DFT results

## K₂Na₂TiTe₄ [C222, No. 21], (100) in-plane biaxial strain of +1%
HSE06 hybrid DFT results
V/N: 42.6 Å³ per atom

## Ta₅NbRh₂ [P4̄m2, No. 115]
r2SCAN meta-GGA results
V/N: 17.0 Å³ per atom

## CsLi2BiBr6 [R-3], +0.5% biaxial strain in the (10-10) plane
r2SCAN meta-GGA results
V/N: 37.6 Å³ per atom

## Mg2HgZn2O5 [R3m], at 12 GPa
CHGNet 0.3.0+D3(BJ) (machine-learned potential) results
V/N: 12.0 Å³ per atom

## SrCu2O2 [I41/amd], +1% biaxial strain in the (001) plane
rigid-ion Morse (force field) results
remark: doubtful: it relaxed to a cell whose proportions differ from the given one's by over 8%
V/N: 13.9 Å³ per atom

## MgZnO₂ [R3m, No. 160], pressurized to 6 GPa
PET-OMat-S (machine-learned potential) results
V/N: 11.8 Å³ per atom

## Pb5S2Se3 [R-3m]
DFT (PBEsol) results
V/N: 27.3 Å³ per atom

## SrZn₂F₆ [C2/m, No. 12], (001) in-plane biaxial strain of -1.2%
DFT (PBEsol) results
V/N: 14.5 Å³ per atom